Calculated properties

Crystal	System	Method	Remark	Result
α-cristobalite SiO2(101) surface with a single-silanol density of 4.9 nm⁻²	reaction O-Zr(NMe2)3* + NH2 → O-Zr(NMe2)2(NMeCH2)* + NH3 (hydrogen abstraction by a radical; following O-H* + Zr(NMe2)4 → O-Zr(NMe2)3* + HNMe2; the grafted Zr is bonded to one O and one OH of the surface), in-plane supercell area 1.63 nm²	rev-vdW-DF2//r²SCAN+rVV10	not checked against measurements; a lower path may exist; depends on whether the radical takes a hydrogen bond; the starting surface has a lower form	activation barrier (from the adsorbed state) -0.06 eV; transition-state energy (relative to the separated reactants) -0.27 eV; reverse barrier (from the adsorbed products) 0.99 eV; overall barrier (largest rise from any state to a later one, desorption included) 0.13 eV
otherwise clean Ge (001)-2×1 surface with +1.5% in-plane lattice strain	reaction PH2* → PH* + H* (decomposition of an adsorbed fragment; the group's H moves to a surface Ge atom that is two bonds from its site, and its P atom bonds to a surface Ge atom that is two bonds from its site) at the two atoms of one dimer (Ge-PH2 and Ge-H), in-plane supercell area 2.64 nm²	rev-vdW-DF2//r²SCAN+rVV10	r2SCAN+rVV10 missed its lab check on barriers; a state with two lone dangling bonds may have a lower, spin-polarized form; a structure isn't fully relaxed; its electronic state is in doubt; the path was followed in a higher electronic state	activation barrier 1.42 eV; reverse barrier 0.74 eV